[BLYP] intermetallic Ca2Zn3Ga4Sn [P-4m2, #115], neutral interstitial carbon atom (C(i)), 30 atoms per supercell: density of states N(E) averaged over approximately E_F ± 0.4 eV = 0.286 states/eV per atom
[MS-PBEl] MgGa2SnN4 (magnesium gallium tin nitride) [Pm, #6], neutral gallium vacancy (V(Ga)) (site 2 of 2), 32 atoms per supercell: net spin magnetization integrated over the cell = 3 Bohr magnetons, largest atomic spin magnetic moment = 0.569 Bohr magnetons
[r2SCAN meta-GGA] intermetallic Rh3Pt13 [Amm2, #38], neutral platinum vacancy (V(Pt)) (site 2 of 7), 32 atoms per supercell: mean outward relaxation of the nearest neighbours around the defect = -0.067 angstrom, largest host-atom relaxation distance = 0.091 angstrom
[r2SCAN+rVV10] PtHg [P4/mmm], (110) surface, 16.8 Å film (remark: doubtful): density of states N(E) averaged over approximately E_F ± 0.2 eV = 0.316 states/eV per atom
[MACE-MPA-0 (machine-learned potential)] intermetallic IrNiSn4(101) slab [P4/mmm, #123], 10.9 Å thick layer: E_surf = 0.64 J/m^2
[r2SCAN meta-GGA] NaIrS2 [P-3m1], (10-10) surface, 6.3 Å film: E_surf = 0.91 J/m^2
[DFT (PBEsol)] CaCu2O3 (calcium copper oxide) [Pmmn, #59], lead-on-copper substitution (Pb(Cu)), sublattice concentration 1/16 (remark: doubtful): substitutional energy = 0.20 eV
[r2SCAN meta-GGA] intermetallic NbIr [P4/mmm, #123], sodium-on-iridium substitution (Na(Ir)), sublattice concentration 1/16: density of states N(E) averaged over approximately E_F ± 0.4 eV = 0.719 states/eV per atom
[HSEsol] InAlGaAs2Sb [P1]: electron band mass = 0.08 m_e
[SG4] intermetallic Y3FeAg(010) slab [P21/m, #11], 5.7 Å thick layer: work function φ = 2.82 eV
[DFT (PBEsol)] BaPtTeO6 [P312]: electron band mass = 1.21 m_e
[HSE06 hybrid DFT] intermetallic Nb2MoCo(110) slab [Fm-3m, #225], 8.8 Å thick layer: magnetic moment per atom = 0.32 Bohr magnetons per atom
[DFT (PBEsol)] MgCd3Zn2O6 (magnesium cadmium zinc oxide) [R3, #146], neutral cadmium vacancy (V(Cd)), 24-atom cell, chemical potentials of the pure elements: energy of formation = 4.92 eV
[HSE06 hybrid DFT] In7P6Sb [R3m, #160], neutral antimony interstitial (Sb(i)), 42 atoms per supercell: computed ε(lowest unoccupied) − ε(highest occupied) = 0.000 eV
[HSE12s] KTlCl4 (potassium thallium chloride) [I41/a, #88]: computed direct band gap = 4.001 eV
[r2SCAN meta-GGA] FeCoPd2 [I4/mmm], (100) surface, 7.5 Å film (remark: doubtful: it includes the strain energy of another functional's geometry): E_surf = 1.99 J/m^2
[HSE06 hybrid DFT] Sr5In3 [Fmmm], Ba substituting for Sr (8-fold site), 1 in 20: density of states N(E) averaged over approximately E_F ± 0.4 eV = 0.807 states/eV per atom
[DFT (PBEsol)] intermetallic Sr3Mg2 [P4/mbm, #127], potassium-on-strontium substitution (K(Sr)) (14-fold site), sublattice concentration 1/24: substitutional energy = 0.47 eV
[HSE06 hybrid DFT] Sc3Zr [P-6m2], Hf substituting for Zr, 1 in 9 (remark: doubtful: it includes the strain energy of another functional's geometry): substitutional energy = 0.00 eV
[HSE06 hybrid DFT] intermetallic IrSn [P-3m1, #164], germanium-on-iridium substitution (Ge(Ir)), sublattice concentration 1/18: density of states N(E) averaged over approximately E_F ± 0.4 eV = 0.325 states/eV per atom
[r2SCAN meta-GGA] Y10Ga3As3 (yttrium gallium arsenide) [P-62m, #189], neutral gallium antisite on the yttrium site (Ga(Y)) (8-fold site), 32 atoms per supercell: mean outward relaxation of the nearest neighbours around the defect = 0.051 angstrom, largest host-atom relaxation distance = 0.237 angstrom
[PET-OMat-S (machine-learned potential)] VNiPtSi3 (vanadium nickel platinum silicide) [I212121, #24]: V/N = 14.9 A^3/atom
[HSE06 hybrid DFT] MoO3-II [P21/m, #11], silicon-on-oxygen substitution (Si(O)) (site 3 of 3), sublattice concentration 1/24: computed ε(lowest unoccupied) − ε(highest occupied) = 0.000 eV
[DFT (PBEsol)] Ga2AlP3 (gallium aluminum phosphide) [C2, #5], (100) surface, 17.3 Å thick layer: electron affinity = 4.40 eV
[GW (G0W0@r2SCAN)] HgAlSCl [P3m1], (11-20) surface, 5.4 Å film: computed VBM–CBM gap = 5.59 eV
[r2SCAN meta-GGA] Ca5Cu2Cd [I4/mcm]: density of states N(E) averaged over approximately E_F ± 0.4 eV = 0.654 states/eV per atom
[MS0] InGa3AlP5 [Imm2], (100) surface, 7.8 Å film: valence band maximum below the vacuum level = 5.55 eV
[HSE06 hybrid DFT] Ti3Ta4SiC4 [P3m1, #156], hafnium-on-tantalum substitution (Hf(Ta)) (site 1 of 4), sublattice concentration 1/16 (remark: doubtful: it includes the strain energy of another functional's geometry): substitutional energy = -0.54 eV
[r2SCAN meta-GGA] Ca4ZnO5 [I4], (110) surface, 10.4 Å film: computed VBM–CBM gap = 2.68 eV
[TM] intermetallic FeRu4Co4Ni [P4/m, #83] (remark: doubtful): magnetic moment per atom = 0.98 Bohr magnetons per atom
[HSE06 hybrid DFT] intermetallic ZrIrCuAl [F-43m, #216]: density of states N(E) averaged over approximately E_F ± 0.2 eV = 0.574 states/eV per atom, ⟨v_F⟩ = 4.336 10⁵ m/s
[HSE06 hybrid DFT] intermetallic Pd13Sn2(100) slab [P-1, #2], 9.0 Å thick layer: density of states N(E) averaged over approximately E_F ± 0.2 eV = 0.508 states/eV per atom